Computed values

formula, space group, case, method, remark, emission FWHM at 300 K for electron capture in charge state 0 [eV]
orthorhombic ZnWO3F2, No. 63, substitutional Li impurity at the Zn site (Li_{Zn}), r²SCAN with HSE06 band edges, further charges may be stable, 0.83